OsSi2 [Cmce], (001) surface, 10.3 Å film by DFT-PBEsol -> work function 5.00 eV
Sn3Y, (111) film, about 11 Å thick by DFT-PBEsol -> work function 3.92 eV
PdAuSb2, (10-10) film, about 15 Å thick, with Bi for the outermost Sb by DFT-HSE06 -> work function 4.15 eV
Cu5Ge [C2/m, No. 12], (100) facet, 15.3 Å film by SG4 -> work function 4.11 eV
CuAgLa2 [Pmn21, No. 31], (010) facet, 7.5 Å film by DFT-r2SCAN -> work function 2.34 eV
Ni2ScLaSi2 [P-3m1, No. 164], (11-20) facet, 8.2 Å film by DFT-PBEsol -> work function 3.84 eV
Pt3Ag2 [R-3m], (10-11) surface, 4.8 Å film by vdW-DF-C09 (remark: doubtful) -> work function 5.41 eV
AlMo2Ti [F-43m, No. 216], (110) facet, 4.4 Å film by r2SCAN+rVV10 -> work function 4.61 eV
Sr7Ba2 [P-3m1, No. 164], (10-11) facet, 10.5 Å film by TASK -> work function 2.16 eV
Sc2As [P4/nmm], (001) surface, 7.4 Å film by DFT-r2SCAN -> work function 2.38 eV
Nb4VRu [P4/mmm], (110) surface, 11.2 Å film by r2SCAN+SOC -> work function 4.36 eV
Ni3PtSi4 [P21/m, No. 11], (010) facet, 3.4 Å film by DFT-PBEsol -> work function 4.95 eV
NiCoSrP2 [I-4m2, No. 119], (100) facet, 5.7 Å film by DFT-HSE06 (remark: doubtful) -> work function 3.55 eV
CuAgO2 [P21/c, No. 14], (010) facet, 9.8 Å film by rev-vdW-DF2 -> work function 5.91 eV
orthorhombic FeYO3, (001) facet, 5.1 Å film by DFT-r2SCAN -> work function 4.35 eV
Ga4Ag5 [I4/mmm, No. 139], (110) facet, 14.0 Å film by DFT-PBEsol -> work function 4.42 eV